Computed values

According to vdW-DF-C09, Sr-åkermanite (Sr2MgSi2O7) in P-421m (remark: doubtful: it includes the strain energy of another functional's geometry) has a formation energy of -3.19 eV per atom. As measured, Sr2MgSi2O7 (P-421m) has a formation enthalpy of -921.74 kcal/mol, or -3.3309 eV/atom (298 K).